interstitial B at the coincidence interface of Al3Sc(111) with Si-terminated 3C-SiC(111) (one impurity atom per 1.16 nm², near-coincidence match of 4:13 surface cells, in-plane rotation 13.9°, misfit accommodated by straining SiC 4.1% and 4.1%) was studied in r²SCAN (remark: not checked against measurements; an idealized interface, with no sites tried inside the SiC; the conductor would break within itself first), where its E$_{seg}$,FS (interstitial site in bulk Al$_{3}$Sc, solute on the Al$_{3}$Sc fracture surface, negative if favourable) equals -0.96 eV.